First-principles data

When Ag4Au3Zn (space group P4/mmm, No. 123) is calculated with r2SCAN, the calculated density is 13.32 g/cm3, the signed distance to the hull of all other phases (positive above) is 28 meV atom⁻¹, the cohesive energy is 2.98 eV per atom and the Fermi-level density of states is 0.25 per eV per atom.